Calculated properties

Rb₂VI₅ (space group Cm) | HSE06 | largest magnitude of the magnetisation integrated over one V-centred atomic sphere 1.94 μB
SrCoRuO₅ (space group C2/c) | HSE06 | largest magnitude of the magnetisation integrated over one Co-centred atomic sphere 2.84 μB | largest magnitude of the magnetisation integrated over one Ru-centred atomic sphere 1.58 μB | largest magnitude of the magnetisation integrated over one O-centred atomic sphere 0.22 μB
C6H12CuN2O4 (space group P21/c) | HSE06 | largest magnitude of the magnetisation integrated over one Cu-centred atomic sphere 0.73 μB
CuNiF4 (space group Pc) | HSE06 | largest magnitude of the magnetisation integrated over one Ni-centred atomic sphere 1.76 μB | largest magnitude of the magnetisation integrated over one Cu-centred atomic sphere 0.82 μB
Ba₂FeAs₂O₆ (space group C2/m) | HSE06 | largest magnitude of the magnetisation integrated over one Fe-centred atomic sphere 3.45 μB
Rb₄Pt₂AsP (space group Amm2) | HSE06 | largest magnitude of the magnetisation integrated over one P-centred atomic sphere 0.17 μB | largest magnitude of the magnetisation integrated over one Pt-centred atomic sphere 0.14 μB
C₄H₇CuNO₅ (space group P2₁/c) | HSE06 | largest magnitude of the magnetisation integrated over one Cu-centred atomic sphere 0.75 μB
CsNiOs₂O₈ (space group P1̄) | HSE06 | largest magnitude of the magnetisation integrated over one Ni-centred atomic sphere 1.64 μB | largest magnitude of the magnetisation integrated over one Os-centred atomic sphere 0.49 μB | largest magnitude of the magnetisation integrated over one O-centred atomic sphere 0.14 μB
Cu₂NiMn₃O₈ (space group R3̄m) | HSE06 | largest magnitude of the magnetisation integrated over one Mn-centred atomic sphere 2.91 μB | largest magnitude of the magnetisation integrated over one Ni-centred atomic sphere 1.68 μB | largest magnitude of the magnetisation integrated over one Cu-centred atomic sphere 0.23 μB | largest magnitude of the magnetisation integrated over one O-centred atomic sphere 0.11 μB
AcHgH₂F₈ (space group P1̄) | HSE06 | largest magnitude of the magnetisation integrated over one Hg-centred atomic sphere 0.33 μB | largest magnitude of the magnetisation integrated over one F-centred atomic sphere 0.17 μB
KBa2Os3O12 (space group R-3m) | HSE06 | largest magnitude of the magnetisation integrated over one Os-centred atomic sphere 0.13 μB
MnScInBr6 (space group P312) | HSE06 | largest magnitude of the magnetisation integrated over one Mn-centred atomic sphere 4.55 μB
ZnMn₂SnO₆ (space group R3) | HSE06 | largest magnitude of the magnetisation integrated over one Mn-centred atomic sphere 4.09 μB
AgCd₃Hf₃F₂₀ (space group P6₃/m) | HSE06 | largest magnitude of the magnetisation integrated over one Ag-centred atomic sphere 0.60 μB
ThU₄O₁₀ (space group C2) | HSE06 | largest magnitude of the magnetisation integrated over one U-centred atomic sphere 1.71 μB
RbMoCl6 (space group Cm) | HSE06 | largest magnitude of the magnetisation integrated over one Mo-centred atomic sphere 0.69 μB
hexagonal rubidium hexafluoromanganate(IV) | HSE06 | largest magnitude of the magnetisation integrated over one Mn-centred atomic sphere 2.54 μB
Y11Ir5O28 (space group P1) | HSE06 | largest magnitude of the magnetisation integrated over one Ir-centred atomic sphere 0.92 μB | largest magnitude of the magnetisation integrated over one O-centred atomic sphere 0.18 μB
Rb₆(PF₆)F₆ (space group R3̄) | HSE06 | largest magnitude of the magnetisation integrated over one F-centred atomic sphere 0.16 μB
Rb₂CuCl₃F (space group Amm2) | HSE06 | largest magnitude of the magnetisation integrated over one Cu-centred atomic sphere 0.67 μB
Mn₃SiO₄F₂ (space group Pnma) | HSE06 | largest magnitude of the magnetisation integrated over one Mn-centred atomic sphere 4.23 μB
CoSc₂TiO₆ (space group R3) | HSE06 | largest magnitude of the magnetisation integrated over one Co-centred atomic sphere 2.58 μB
RbNiPdF₆ (space group C2) | HSE06 | largest magnitude of the magnetisation integrated over one Ni-centred atomic sphere 1.75 μB | largest magnitude of the magnetisation integrated over one Pd-centred atomic sphere 0.62 μB | largest magnitude of the magnetisation integrated over one F-centred atomic sphere 0.15 μB
FeAl2F9 (space group P-3m1) | HSE06 | largest magnitude of the magnetisation integrated over one Fe-centred atomic sphere 4.16 μB
YAg₆F₁₂ (space group R3̄) | HSE06 | largest magnitude of the magnetisation integrated over one Ag-centred atomic sphere 0.33 μB | largest magnitude of the magnetisation integrated over one F-centred atomic sphere 0.13 μB
TlAgCoBr₄ (space group I4̄) | HSE06 | largest magnitude of the magnetisation integrated over one Co-centred atomic sphere 2.64 μB
Ca₂VO₄ (space group Pbam) | HSE06 | largest magnitude of the magnetisation integrated over one V-centred atomic sphere 0.80 μB
Sr₂MnTiO₆ (space group P4/mmm) | HSE06 | largest magnitude of the magnetisation integrated over one Mn-centred atomic sphere 2.57 μB
Sr2InIrO6 (space group P21/c) | HSE06 | largest magnitude of the magnetisation integrated over one Ir-centred atomic sphere 0.90 μB | largest magnitude of the magnetisation integrated over one O-centred atomic sphere 0.18 μB
Sr₂AlS₈O₂₈ (space group P2₁/c) | HSE06 | largest magnitude of the magnetisation integrated over one O-centred atomic sphere 0.13 μB
Ni₂Co₃S₈ (space group P6₃mc) | HSE06 | largest magnitude of the magnetisation integrated over one Ni-centred atomic sphere 1.16 μB | largest magnitude of the magnetisation integrated over one S-centred atomic sphere 0.19 μB
AgIr₃O₉ (space group P2₁/m) | HSE06 | largest magnitude of the magnetisation integrated over one Ir-centred atomic sphere 0.81 μB | largest magnitude of the magnetisation integrated over one O-centred atomic sphere 0.45 μB | largest magnitude of the magnetisation integrated over one Ag-centred atomic sphere 0.24 μB